Computed values

formula & space group & system & theory & remark & result \\
\hline
SnMn2S6 & #12 & two-dimensional structure, 1 layer thick & PBEsol+SOC & - & maximum atom-resolved spin moment 2.947 μB; maximum on-site orbital magnetic moment (absolute value) 0.002 μB \\
Cs5F4Cl & C2/m & neutral H interstitial, 30-atom cell & r2SCAN meta-GGA & - & maximum atom-resolved spin moment 0.036 μB \\
BiFe2NaO6 & #146 & - & SOGGA & doubtful: the moment doesn't fit the electron count, so bands are partly filled on this k-mesh & maximum atom-resolved spin moment 3.070 μB \\
Bi2PrO4I & #123 & - & HSE06 hybrid DFT & - & maximum atom-resolved spin moment 1.922 μB \\
Sr4IrO6 & R-3c & - & MS0 & - & maximum atom-resolved spin moment 0.620 μB \\
spinel Ge3N4 & - & rhodium-for-germanium substitution (Rh_{Ge}) (4-fold site), 1 of 12 replaced & HSE06 hybrid DFT & - & maximum atom-resolved spin moment 0.678 μB \\
TaHoBa2O6 & #225 & - & r2SCAN meta-GGA & - & maximum atom-resolved spin moment 3.912 μB \\
AlMoSr4O8 & #65 & neutral oxygen-site vacancy (V_{O}) (next to 1 Al), simulation box of 28 atoms & HSE06 hybrid DFT & doubtful: differences from other cells or methods may come from unequal k-meshes, smearings or other settings & maximum atom-resolved spin moment 1.177 μB \\